{"formula": "amorphous InGaZnO₄ (a-InGaZnO₄)", "case": "In atom (neighbours O at 2.06, 2.14, 2.16, 2.20 and 2.20 Å; H at 2.17 Å; nearest metal Ga at 2.97 Å; 2.17 Å from the defect) at an O vacancy holding one H (charge 0; as H on metal; the missing O was bonded to 3 In and 1 Zn; nearest metals Zn at 1.8 Å, In at 1.9 Å, In at 2.3 Å, In at 2.3 Å and Ga at 3.5 Å)", "xc": "HSE06 on r2SCAN geometries", "remark": "a learned potential made the glass; it may ionize in a larger cell; this form is never the stable one in HSE06", "l = 0 component of the spin population in the atom's PAW augmentation sphere [electrons]": 0.009, "p contribution to the atom's net spin in its projector augmented-wave (PAW) sphere [electrons]": 0.005, "d-orbital spin population in the atom's PAW sphere [electrons]": 0.003}